First-principles data

When cubic Cr3Ge (Pm-3m, no. 221) is calculated with r²SCAN+SOC, the calculated E_gap is 0.00 eV. In the lab, Cr3Ge (A15, Pm-3n) shows a band gap of 0 eV (a metal, no gap). We ran PET-OMat-S (machine-learned potential) on tetragonal Ti5TaAu2 (P-4m2, no. 115) and found that its bulk modulus K is 147 GPa. When rhombohedral Hg2Zn3S3Se2 (R3m, no. 160) is calculated with r²SCAN+rVV10+SOC, the enthalpy of formation is -0.63 eV/atom. We ran r²SCAN+rVV10 on Ge3S2Se4 (P-3m1) (remark: doubtful) and found that its lattice parameter c is 18.23 angstrom.